Simulation summary

Within r2SCAN+rVV10, a disordered solid solution of BiSbS₃ (Pnma) is found to have a mixing enthalpy ΔH_mix of 0.4 meV/atom, a regular-solution interaction parameter of 0.004 eV per shared site, a density ρ of 5.68 g/cm3 and a (V − V_Vegard)/V_Vegard of 0.2 %.
A disordered solid solution of Ba₃Mn₀.₅V₁.₅O₈ (R3̄m) was studied in r2SCAN+U, where its mixing enthalpy ΔH_mix equals 0.2 meV/atom, its regular-solution interaction parameter equals 0.006 eV per shared site, its net spin magnetization equals 0.00 μB per atom, its density ρ equals 5.20 g/cm3 and its (V − V_Vegard)/V_Vegard equals 0.0 %.
Within r²SCAN, a disordered solid solution of Co₀.₅Rh₀.₅Ga (Pm3̄m) is found to have a mixing enthalpy ΔH_mix of 12.7 meV/atom, a regular-solution interaction parameter of 0.102 eV per shared site, a density ρ of 9.83 g/cm3 and a (V − V_Vegard)/V_Vegard of 1.2 %.
A disordered solid solution of CuAl₀.₆₄₃B₀.₃₅₇Se₂ (I4̄2d) was studied in r²SCAN, where its mixing enthalpy ΔH_mix equals 23.8 meV/atom, its regular-solution interaction parameter equals 0.415 eV per shared site, its density ρ equals 5.08 g/cm3 and its (V − V_Vegard)/V_Vegard equals 0.0 %.
A disordered solid solution of Ni₂.₂₅Ag₀.₇₅Pt (Pm3̄m) was studied in r²SCAN, where its mixing enthalpy ΔH_mix equals 121.5 meV/atom, its regular-solution interaction parameter equals 0.864 eV per shared site, its net spin magnetization equals 0.55 μB per atom, its density ρ equals 12.85 g/cm3 and its (V − V_Vegard)/V_Vegard equals 1.6 %.
A random alloy of Mg0.875Cr0.125S (Fm-3m) was studied in r²SCAN, where its mixing enthalpy ΔH_mix equals 22.4 meV/atom, its regular-solution interaction parameter equals 0.409 eV per shared site, its density ρ equals 2.84 g/cm3 and its (V − V_Vegard)/V_Vegard equals 0.5 %.
Within r²SCAN, a random alloy of AgIn0.1Al0.9O2 (R-3m) is found to have a mixing enthalpy ΔH_mix of 17.6 meV/atom, a regular-solution interaction parameter of 0.783 eV per shared site, a density ρ of 6.43 g/cm3 and a (V − V_Vegard)/V_Vegard of -0.1 %.
Within r²SCAN, a random alloy of Ga0.967B0.033P (P63mc) is found to have a mixing enthalpy ΔH_mix of 18.5 meV/atom, a regular-solution interaction parameter of 1.150 eV per shared site, a density ρ of 4.12 g/cm3 and a (V − V_Vegard)/V_Vegard of 0.0 %.
A random alloy of Zn1.8Mg0.2PN3 (Cmc21) was studied in r²SCAN, where its mixing enthalpy ΔH_mix equals 0.2 meV/atom, its regular-solution interaction parameter equals 0.006 eV per shared site, its density ρ equals 5.16 g/cm3 and its (V − V_Vegard)/V_Vegard equals 0.0 %.
Within r²SCAN, a disordered solid solution of Ta₀.₅Cr₀.₅Si₂ (P6₂22) is found to have a mixing enthalpy ΔH_mix of 71.3 meV/atom, a regular-solution interaction parameter of 0.856 eV per shared site, a net spin magnetization of 0.02 μB per atom, a density ρ of 7.28 g/cm3 and a (V − V_Vegard)/V_Vegard of 1.4 %.
A random alloy of Al3SbC3 (R-3m) was studied in r²SCAN (remark: The cell didn't keep the structure that is given, since its atoms moved up to 1.8 Å from their sites and it was strained by 5%, so its values are those of a distorted form), where its mixing enthalpy ΔH_mix equals 76.0 meV/atom, its regular-solution interaction parameter equals 0.709 eV per shared site, its density ρ equals 4.20 g/cm3 and its (V − V_Vegard)/V_Vegard equals 1.3 %.
A disordered solid solution of RhAlIn (50% In) (Pm3̄m) was studied in r²SCAN, where its mixing enthalpy ΔH_mix equals 61.7 meV/atom, its regular-solution interaction parameter equals 0.494 eV per shared site, its density ρ equals 9.68 g/cm3 and its (V − V_Vegard)/V_Vegard equals 1.2 %.
Within r2SCAN+U, a random alloy of V0.625Ti0.375O2 (Pmma) (remark: The cell didn't keep the structure that is given, since the atoms of one kind of site moved 0.15 Å together, so its values are those of a distorted form) is found to have a mixing enthalpy ΔH_mix of 10.2 meV/atom, a regular-solution interaction parameter of 0.131 eV per shared site, a net spin magnetization of 0.21 μB per atom, a density ρ of 4.49 g/cm3 and a (V − V_Vegard)/V_Vegard of 0.1 %.
A disordered solid solution of (In₀.₈₇₅Gd₀.₁₂₅)₂O₃ (Ia3̄) was studied in r²SCAN, where its mixing enthalpy ΔH_mix equals 21.0 meV/atom, its regular-solution interaction parameter equals 0.480 eV per shared site, its net spin magnetization equals 0.00 μB per atom, its density ρ equals 7.13 g/cm3 and its (V − V_Vegard)/V_Vegard equals 0.2 %.
A random alloy of Pd0.492Cu0.508 (Fm-3m) was studied in r²SCAN, where its mixing enthalpy ΔH_mix equals -79.6 meV/atom, its regular-solution interaction parameter equals -0.318 eV per shared site, its net spin magnetization equals 0.00 μB per atom, its density ρ equals 10.57 g/cm3 and its (V − V_Vegard)/V_Vegard equals 1.5 %.
Within r²SCAN, a disordered solid solution of Fe₀.₂₅Y₀.₇₅Pd₃ (Pm3̄m) is found to have a mixing enthalpy ΔH_mix of 25.8 meV/atom, a regular-solution interaction parameter of 0.551 eV per shared site, a net spin magnetization of 0.26 μB per atom, a density ρ of 10.06 g/cm3 and a (V − V_Vegard)/V_Vegard of 0.3 %.
Within r²SCAN, a disordered solid solution of Ti₀.₈₇₅V₀.₁₂₅O₂ (Pbca) is found to have a mixing enthalpy ΔH_mix of 5.3 meV/atom, a regular-solution interaction parameter of 0.146 eV per shared site, a net spin magnetization of 0.04 μB per atom, a density ρ of 4.16 g/cm3 and a (V − V_Vegard)/V_Vegard of 0.1 %.
Within r²SCAN, a random alloy of Y1.792In0.208O3 (Ia-3) is found to have a mixing enthalpy ΔH_mix of 12.6 meV/atom, a regular-solution interaction parameter of 0.337 eV per shared site, a density ρ of 5.21 g/cm3 and a (V − V_Vegard)/V_Vegard of 0.1 %.
A disordered solid solution of LuGdO₃ (Ia3̄) was studied in r²SCAN, where its mixing enthalpy ΔH_mix equals 9.1 meV/atom, its regular-solution interaction parameter equals 0.091 eV per shared site, its net spin magnetization equals 0.00 μB per atom, its density ρ equals 8.53 g/cm3 and its (V − V_Vegard)/V_Vegard equals 0.0 %.
Within r2SCAN+rVV10, a random alloy of Ga0.244Al0.756Sb (F-43m) is found to have a mixing enthalpy ΔH_mix of 2.6 meV/atom, a regular-solution interaction parameter of 0.028 eV per shared site, a density ρ of 4.56 g/cm3 and a (V − V_Vegard)/V_Vegard of 0.0 %.
A random alloy of Lu2Ti0.2Sn1.8O7 (Fd-3m) was studied in r²SCAN, where its mixing enthalpy ΔH_mix equals 1.9 meV/atom, its regular-solution interaction parameter equals 0.117 eV per shared site, its density ρ equals 8.40 g/cm3 and its (V − V_Vegard)/V_Vegard equals 0.1 %.
A disordered solid solution of Ni₀.₇₅Fe₀.₂₅WO₄ (P2/c) was studied in r2SCAN+U, where its mixing enthalpy ΔH_mix equals 1.3 meV/atom, its regular-solution interaction parameter equals 0.041 eV per shared site, its net spin magnetization equals 0.00 μB per atom, its density ρ equals 7.81 g/cm3 and its (V − V_Vegard)/V_Vegard equals -0.1 %.
A disordered solid solution of Co₀.₂₅Mn₀.₇₅Si (P2₁3) was studied in r²SCAN, where its mixing enthalpy ΔH_mix equals 23.9 meV/atom, its regular-solution interaction parameter equals 0.255 eV per shared site, its net spin magnetization equals 0.77 μB per atom, its density ρ equals 6.08 g/cm3 and its (V − V_Vegard)/V_Vegard equals -0.2 %.
A disordered solid solution of Zr₂Si₀.₇₅Rh₀.₂₅ (I4/mcm) was studied in r²SCAN, where its mixing enthalpy ΔH_mix equals 28.6 meV/atom, its regular-solution interaction parameter equals 0.457 eV per shared site, its net spin magnetization equals 0.00 μB per atom, its density ρ equals 6.51 g/cm3 and its (V − V_Vegard)/V_Vegard equals -0.2 %.
A random alloy of As2S0.312Se2.688 (P21/c) was studied in r2SCAN+rVV10, where its mixing enthalpy ΔH_mix equals 1.9 meV/atom, its regular-solution interaction parameter equals 0.033 eV per shared site, its density ρ equals 4.77 g/cm3 and its (V − V_Vegard)/V_Vegard equals 0.2 %.
A disordered solid solution of Ca₀.₅Y₀.₅Mo₆S₈ (R3̄) was studied in r²SCAN, where its mixing enthalpy ΔH_mix equals 0.1 meV/atom, its regular-solution interaction parameter equals 0.006 eV per shared site, its density ρ equals 5.37 g/cm3 and its (V − V_Vegard)/V_Vegard equals 0.2 %.
Within r²SCAN, a disordered solid solution of SrW₀.₂₅Cr₀.₇₅O₄ (I4₁/a) is found to have a mixing enthalpy ΔH_mix of 4.3 meV/atom, a regular-solution interaction parameter of 0.136 eV per shared site, a density ρ of 4.65 g/cm3 and a (V − V_Vegard)/V_Vegard of 0.3 %.
A disordered solid solution of (Ti₀.₂₅Al₀.₇₅)₂O₃ (P1̄) was studied in r2SCAN+U, where its mixing enthalpy ΔH_mix equals 46.8 meV/atom, its regular-solution interaction parameter equals 0.624 eV per shared site, its net spin magnetization equals 0.00 μB per atom, its density ρ equals 4.10 g/cm3 and its (V − V_Vegard)/V_Vegard equals 0.6 %.
Within r²SCAN, a disordered solid solution of Mn₂.₅V₂.₅SiB₂ (I4/mcm) is found to have a mixing enthalpy ΔH_mix of 15.0 meV/atom, a regular-solution interaction parameter of 0.096 eV per shared site, a net spin magnetization of 0.55 μB per atom, a density ρ of 6.13 g/cm3 and a (V − V_Vegard)/V_Vegard of 0.5 %.
A disordered solid solution of Co₀.₂₃₃Ru₀.₇₆₇Ga (Pm3̄m) was studied in r²SCAN, where its mixing enthalpy ΔH_mix equals 1.4 meV/atom, its regular-solution interaction parameter equals 0.016 eV per shared site, its density ρ equals 10.17 g/cm3 and its (V − V_Vegard)/V_Vegard equals 0.8 %.
A random alloy of Hf2.5Ti2.5Si4 (P41212) was studied in r²SCAN, where its mixing enthalpy ΔH_mix equals 22.8 meV/atom, its regular-solution interaction parameter equals 0.164 eV per shared site, its density ρ equals 7.60 g/cm3 and its (V − V_Vegard)/V_Vegard equals 0.7 %.
Within r²SCAN, a disordered solid solution of La₀.₂₅Bi₀.₇₅VO₄ (I4₁/amd) is found to have a mixing enthalpy ΔH_mix of 2.0 meV/atom, a regular-solution interaction parameter of 0.064 eV per shared site, a density ρ of 5.83 g/cm3 and a (V − V_Vegard)/V_Vegard of 0.1 %.